| crystal | space group | system | method | volume [Å³/atom] |
|---|---|---|---|---|
| rhombohedral CuGeSbTe | #160 | - | DFT-PBEsol | 26.7 |
| cubic Sc4Fe3Ru | #229 | - | MACE-MPA-0 (machine-learned potential) | 16.0 |
| CaAgPtGe2 | I-4m2 | - | DFT-PBEsol | 19.2 |
| tetragonal Ba2AuAl7 | #115 | - | OFR2 | 22.8 |
| CdZn2Te3 | P3m1 | at 1.5 GPa | PET-OMat-S (machine-learned potential) | 30.6 |
| SrAl2Te2Se2 | Pnc2 | - | DFT-PBEsol | 29.0 |
| GeSbS3 | R-3 | - | SevenNet-l3i5+D3(BJ) (machine-learned potential) | 22.8 |
| rhombohedral KO3At | #161 | - | PET-MAD-S 1.6 (machine-learned potential) | 17.1 |